DFT-PBEsol predicts that (Mg, Ti)-codoped w-AlN with Mg on 16.7% and Ti on 16.7% of cation sites (biaxially strained (+1%) (0001) film, single Al32Mg8Ti8N48 SQS, coherent polarization reversal through the layered hexagonal phase) (remark: not checked against measurements) has a switching barrier Eb of 154.9 meV per formula unit, an energy difference between the reversed and initial states at fixed dopant positions of -1.7 meV per formula unit and a Ps along c (ΔP/2) of 117.2 μC cm⁻².
HSE06 on r2SCAN geometries gives GeTe (R3m, #160) (polar rhombohedral structure, in uniaxial strain normal to (11-20), lateral lattice held) (remark: past the first instability in r2SCAN; on a coarse k-mesh that may miss the band edges) an Eg at σ_max(r2SCAN) of 0.57 eV.
ωB97M-V//ωB97X-D3(BJ) predicts that the gas-phase dissociation Nb(O)HEt2 → Nb(O)HEt + C2H5 (remark: not checked against measurements) has an energy required to break the bond at T = 0 K of 2.80 eV.
DFT-r2SCAN gives the H(i)–Na(Sr) pair in tetragonal SrTiO3 (charge state 0) (remark: such values missed their lab check, which had only other elements) an initial-state Ti 2p core-level binding-energy shift relative to the perfect crystal, averaged over 2 atoms 3.0 Å from the defect center of -0.08 eV and a Sr 3d EB(defective) − EB(pristine) in the initial-state picture for an atom 3.5 Å from the defect centre of 0.06 eV.
transition-state theory with Eckart tunneling on PBE0-D3(BJ)//ωB97X-D3(BJ) (ωB97X-V for some structures) predicts that the gas-phase formation of WH2(O)Cl2 and SiH3Cl from WH(O)Cl3 and SiH4 via ligand exchange (remark: not checked against measurements; part of the path wasn't followed, so the barrier may be higher) has a log₁₀ of the rate coefficient in cm³ molecule⁻¹ s⁻¹ at 100 °C in the high-pressure limit of -23.1, a log₁₀ of the rate coefficient in cm³ molecule⁻¹ s⁻¹ at 200 °C in the high-pressure limit of -21.1, a log₁₀ of the rate coefficient in cm³ molecule⁻¹ s⁻¹ at 300 °C in the high-pressure limit of -19.8 and a log₁₀ of the rate coefficient in cm³ molecule⁻¹ s⁻¹ at 400 °C in the high-pressure limit of -18.8.
r2SCAN+rVV10//rev-vdW-DF2 gives the reaction MoOCl4* → MoCl4* + O* on Mo(321) precovered with 5.4 Al per nm² (1.11 nm² cell) (remark: the same calculation in rev-vdW-DF2 missed its lab check on clean surfaces' barriers; the clean surface's value is doubtful) a ΔETS relative to the clean surface (gas-phase reference for both) of 2.14 eV.
DFT-r2SCAN predicts that the Hf(Si)–F(O) pair in low quartz (SiO2) (M_tot = 1 μ_B at q = 0, M_tot = 0 μ_B at q = -1, metastable state at q = -1) (remark: it has rearranged away from the named sites; one charge is never the lowest (negative U); such values missed their lab check) has a Franck–Condon energy EFC in final charge state 0, from the ground-state geometry of initial charge state -1 of 1.72 eV and a Franck–Condon energy EFC in final charge state -1, from the ground-state geometry of initial charge state 0 of 1.94 eV.
RPBE on r2SCAN geometries predicts that Sb migration by the vacancy mechanism in RuTi (Pm-3m) (on Ti's site, paired with a vacancy of Ti) (remark: the same calculation in r2SCAN missed its lab check) has an extrinsic diffusion activation energy (fixed vacancy concentration) of 2.28 eV.
HSE06 on r2SCAN geometries gives Ni migration by the vacancy mechanism in MoC (P-6m2) (on C's site, paired with a vacancy of C) (remark: not checked against measurements; a hybrid on so coarse a k-mesh is unreliable in a metal; activation energies built on it missed their lab check) an Em in the (001) plane of 1.92 eV.
rev-vdW-DF2 gives Ti(CH3)Cl3* splitting into TiCl3* and CH3* on the (111) facet of C54-TiSi2, Si-terminated, with 5.9 I per nm² preadsorbed (1.36 nm² surface supercell) (remark: this method missed its lab check on clean surfaces' barriers; an adsorbed state may be short-lived; the layer has a lower arrangement that the search missed; only an estimate, as no saddle converged) an activation energy from the adsorbed reactant of 0.49 eV.
r2SCAN+rVV10 on rescaled rev-vdW-DF2 geometries gives a single zirconium solute atom on a substitutional site 2.2 Å below the (110) surface of tungsten (remark: the same calculation in rev-vdW-DF2 missed its lab check on pure metals) a Zr_W defect formation energy with chemical potentials from solid Zr and solid W of 0.10 eV and an energy of the impurity at this site relative to the same kind of site 4.4 Å deep (negative means more stable here) of 0.07 eV.
DFT-HSE06 predicts that a Pd(i) center in Dy2O3 (Ia-3, #206) (each chemical potential set to the energy per atom of the pure element) (remark: a lower state may be missing; a hybrid suits this metal reservoir poorly; the guest's 4f shell is frozen; not checked against measurements) has a formation energy E_f of the defect with charge 0 for a Fermi level at the top of the valence band of 3.62 eV and a formation energy E_f of the defect with charge -2 for a Fermi level at the top of the valence band of 13.08 eV.
PBEsol on r2SCAN geometries gives a Sb(W) center in WC (P-6m2, #187) (chemical potentials bounded by the elemental phases or spontaneous vacancy formation, competing compounds not considered) (remark: not checked against measurements) a defect formation energy of dissolved Sb, W-rich chemical potentials, bulk Sb reference of 6.19 eV and a defect formation energy of dissolved Sb, C-rich chemical potentials, bulk Sb reference of 5.70 eV.
harmonic transition-state theory on RPBE//rev-vdW-DF2 predicts that the reaction IrCp(CO)2* → Ir(cyclo[CCHCHCHCH])(CO)2* + H* on Ir(211) precovered with 7.7 CO per nm² (1.82 nm² surface supercell) (remark: may be too fast, as any rise to the separated fragments isn't counted) has a decadic logarithm of the reactive sticking coefficient at 300 °C in the absence of blocking by the layer of -19.5.
DFT-r2SCAN predicts that Mg on Al's site next to N on O's site in rhombohedral LaAlO3 (R-3c) (in its lowest form at each charge) (remark: rough, as the host's stress is far from linear; not checked against measurements) has a ΔV_rel (q = +2, EF = EV) of 17.8 Å3, a charge-state +2 relaxation volume, Fermi level pinned to the conduction band edge of 16.0 Å3, a linear strain dependence of the formation energy under in-plane biaxial tension on (001), defect charge +2, Fermi level pinned at the valence band edge of -422 meV/%, a rate of change of the formation energy with uniaxial-stress tensile strain along [100], q = +2, Fermi energy at the valence band edge, lowest value over orientations of -140 meV/% and a formation energy change per unit tensile strain under [100] uniaxial stress, highest value over orientations, q = +2, EF at the valence band maximum of -40 meV/%.
HSE06 on r2SCAN geometries gives Mn on Ga's site at the Ga core of the Frank partial of vacancy type in GaAs (F-43m) (Burgers vector 1/3⟨111⟩, line along ⟨110⟩, fault plane (111), lowest core structure found, one defect per 16.0 Å of line) (remark: the same calculation in r2SCAN missed its lab check in Si; includes the potential of a charged line, which depends on the cell) an Eb to the dislocation (q = -1, Eb > 0 attractive) of 0.61 eV and an Eb to the dislocation (q = +1, Eb > 0 attractive) of 1.14 eV.
LAK on r2SCAN geometries gives an O atom (bonded to 2 In and 1 Ga; 3.15 Å from the defect) at interstitial H (charge -1; as H on metal; nearest metals In at 1.8 Å, In at 2.0 Å, In at 2.1 Å, Ga at 3.2 Å and In at 3.5 Å) in a-In-Ga-O (cation ratio In:Ga = 2:1) (remark: such values missed their lab check; a learned potential made the glass; usually not the lowest form at this charge) an electric quadrupole coupling constant C_Q of the O-17 nucleus of 4.09 MHz.
r2SCAN molecular dynamics gives a recoiling Al atom in AlSb (F-43m) (bonded to 4 Sb, 144-atom cell at 0 K, kicked along [-1 0.15 0.55], 46° from pointing at a bonded neighbour, on a line that passes 1.2 Å from the Sb atom 5.0 Å ahead, one trajectory after a recoil of 20.6 eV) a ΔE_pot at 404.51 fs (relative to the pristine crystal) of 13.96 eV, a ΔE_pot at 607.51 fs (relative to the pristine crystal) of 12.27 eV, a ΔE_pot at 911.2 fs (relative to the pristine crystal) of 11.25 eV and a ΔE_pot at 1369.18 fs (relative to the pristine crystal) of 8.68 eV.
PBEsol ΔSCF on r2SCAN geometries predicts that a Sn(Cd) center in zinc blende CdTe (charge +2, atom: Te with 1 Sn at 2.81 Å and 3 Cd at 2.96 Å, 2.8 Å from the defect) (remark: such values missed their lab check, which had only other elements; less sure, as charge may have moved towards the hole) has a binding-energy shift of the Te 3d photoemission peak from its position in the defect-free material of 0.93 eV.
ωB97M-V//ωB97X-D3(BJ) gives the gas-phase formation of AlH2(CH3) and Si(CH3)4 from AlH(CH3)2 and SiH(CH3)3 via ligand exchange (remark: not checked against measurements) an activation enthalpy at 298 K relative to the separated reactants on the singlet surface of 89.7 kJ/mol.
r2SCAN on r2SCAN+rVV10 geometries gives a vacuum-separated ZrO2 (101) slab containing 6 cation planes and constructed from the tetragonal structure (space group P42/nmc) (1 La on Zr sites and 1 F on O sites per 45 Å² cell, outermost cation layer, unterminated, Miller indices referred to a 3.6 × 3.6 × 5.2 Å cell) (remark: not checked against measurements) a ΔE_sol for host + hexagonal La2O3 + HF → La-doped host + monoclinic ZrO2 + H2O of -2.728 eV per La and a change in vacuum-level offset upon doping (face nearer the dopants minus far face) of -0.42 eV.
PBEsol + transition-state theory with r2SCAN vibrations predicts that Al3Hf (I4/mmm, #139) (TiAl3-type (D0_22), 0.2 at.% Hf-rich) (remark: the same calculation in r2SCAN missed its lab check on diffusion in compounds; a lower path may exist) has an Ea of Al net-transport diffusivity (not tracer) at 300 °C, ∥ c of 2.73 eV, a log₁₀ of the c-axis Al diffusivity for net mass transport (not the tracer diffusivity) in cm²/s at 100 °C of -37.6, a log₁₀ of the c-axis Al diffusivity for net mass transport (not the tracer diffusivity) in cm²/s at 300 °C of -24.8 and a log₁₀ of the c-axis Al diffusivity for net mass transport (not the tracer diffusivity) in cm²/s at 400 °C of -21.2.
r2SCAN-D4/SMD//B3LYP-D4 predicts that Sn–O bond cleavage by F⁻ in the tin silicate cluster model Sn(OH)3-OSi(OH)3 in aqueous solution (explicit solvation by 3 further H2O, 1 mol dm⁻³ etchant, mechanism in which the metal first coordinates the new ligand) (remark: this method missed its lab check; includes the metal's uptake of water; the metal may hold too few waters; forms with a further bridge, which can be much lower, were left out) has a reactant-complex free energy at 25 °C, referenced to the free reactants of -68.7 kJ/mol.
r2SCAN+rVV10 gives a ferroelectric o-phase (Pca21) HfO2 (001) layer between two grounded Mo (110) contacts (8 cation planes thick, bcc Mo strained to fit the film, abrupt single-domain model, polarization counted from cubic fluorite, with 1 O added for each outermost cation at its top interface, polarized away from the top interface) (remark: the same calculation in HSE06 missed its lab check) a conduction-band offset from the electrode Fermi level (P away from the interface) of 2.33 eV, an electron Schottky barrier height with polarization pointing toward the interface of 2.31 eV, a hole injection barrier at the electrode from which the polarization points away of 2.63 eV and a hole SBH at the interface on the head side of the polarization vector of 2.64 eV.
DD-PBE0 on HSE06 geometries predicts that the H(i)–Mg(B) pair in h-BN (at the measured lattice, charge -1, spin 1/2, about Cs symmetry, nucleus: N with 3 B at 1.45 to 1.51 Å and 1 Mg at 2.25 Å, 1.51 Å from the atom with the most spin) (remark: this charge is never the stable one; the sign means little, as η is near 1) has a ¹⁴N quadrupole coupling constant e²qQ/h of -0.55 MHz.
DFT-r2SCAN predicts that a Zn atom (bonded to 4 O at 1.94 to 2.05 Å) (the higher in coupling of 2 such) in amorphous In-Ga-Zn oxide (In:Ga:Zn = 1:3:6) (defect-free, quenched sample 7) (remark: such values missed their lab check; a learned potential made the glass) has a ⁶⁷Zn NQCC (C_Q) of 11.3 MHz and an EFG tensor asymmetry of 0.77.
HSE06 on r2SCAN geometries gives an O atom (bonded to 4 Zn; 2.70 Å from the defect) at interstitial H (charge -1; as H on metal; nearest metals Zn at 1.7 Å, Ga at 1.8 Å, Zn at 2.2 Å, Zn at 3.0 Å and Zn at 3.1 Å) in amorphous Ga-Zn oxide (Ga:Zn = 1:5) (remark: such values missed their lab check; a learned potential made the glass; usually not the lowest form at this charge; the sign means little, as η is near 1) an electric quadrupole coupling constant C_Q of the O-17 nucleus of -1.77 MHz.
r2SCAN+rVV10 predicts that the etch step H(g) → H (on the site's neighbour Ge), with the surface's Ge-Ge parted (the first reaction of H• near the Ge-Ge back bond of (*Ge)(*Si)GeH2; once the site has reacted with 1 H2) on hydrogen-passivated Si0.5Ge0.5(100)-2×1 surface with a single H bonded to every dimer atom (near the site: one Ge that starts bonded to Si at 2.39, Ge at 2.43, Ge at 2.44 and Ge at 2.45 Å, 1.22 nm² cell) (remark: one random arrangement of the alloy) has a dipole change Δμ per cell along the outward surface normal (adsorbed-product state minus starting surface) of -0.06 e Å.
a mean-field microkinetic model on optB88-vdW//rev-vdW-DF2 (worse than guessing on published processes) gives thermal ALD of MoSi2 on Si-terminated hexagonal MoSi2(10-11) from Mo(N(CH3)2)4, then Si3H8 (doses: 10 Pa for 2 s then 100 Pa for 10 s, with 5 s purges) (remark: this model missed its lab check; growth from the precursor alone may be false; the model has no sink for the precursor's carbon, so any that stays limits growth; saturation is unsure, as dense layers rebuild the surface; unlimited, CVD-like growth from an endless supply of gas, off the film's composition, with solid MoC favoured; not yet steady) a net Mo GPC at 200 °C of 2800 atoms/nm² and a net Si GPC at 200 °C of 2500 atoms/nm².
HSE06 on r2SCAN geometries predicts that a Ga atom (bonded to 5 O at 1.84 to 2.06 Å) in amorphous In-Ga-Zn oxide (In:Ga:Zn = 1:2:1) (defect-free, quenched sample 7) (remark: such values missed their lab check; a learned potential made the glass) has a gallium-71 quadrupolar coupling C_Q of -14.5 MHz.
r2SCAN+rVV10 gives one In atom on free-standing monolayer 1H-MoS2 with one S vacancy in the upper face, at 6% biaxial tension (where it lands from below) a net atomic charge of In from Bader analysis of 0.72 e, an atomic moment of indium by Hirshfeld analysis of 0.00 Bohr magnetons, a total spin moment M_tot of 1 Bohr magnetons, a closest In–S distance of 2.84 Å and a closest In–Mo distance of 3.50 Å.
r2SCAN ΔSCF on r2SCAN+rVV10 geometries gives a C atom (bonded to 2 H and 2 C; one of 2 alike) of intact adsorbed BuOH on hydroxylated anatase TiO2(001) surface (4.7 terminal OH/nm²) (surface coverage 0.78 nm⁻²) (remark: not checked against measurements; the real surface's full reconstruction is left out) a core-level C 1s binding-energy shift (relative to C bonded to 2 H and 2 C in gaseous BuOH, a mean over 2 such atoms) of -0.11 eV, an initial-state part of the C 1s shift (relative to C bonded to 2 H and 2 C in gaseous BuOH, a mean over 2 such atoms) of 0.97 eV and a final-state (screening) part of the C 1s shift (relative to C bonded to 2 H and 2 C in gaseous BuOH, a mean over 2 such atoms) of -1.08 eV.